Task: estimate the r2SCAN+rVV10 result for the (10-1) surface of Sb3AsSe6 in P21/m (ending in Se over Sb, Se and Sb, from the bulk band edges).
Answer: VBM depth below vacuum 5.1 eV

Task: estimate the DFT (r2SCAN) result for the low-temperature Ru<sub>2</sub>Ge<sub>3</sub> (100) surface (half a layer of Ge termination above Ge and Ru, from the bulk band edges).
Answer: electron affinity (EA) 4.1 eV